DFT results

Within r²SCAN, sulfur at the Σ7 (21-30)[0001] symmetric tilt grain boundary in hcp ruthenium (1 solute atom per 0.61 nm²) (remark: only its sign was checked against measurements; the host has moments that may be an artifact) is found to have a Rice-Wang change in the work of separation per solute atom (negative if embrittling) (solute at its most stable site on either fracture surface) of -2.67 eV and a change in the work of separation per area (solute at its most stable site on either fracture surface) of -0.70 J/m².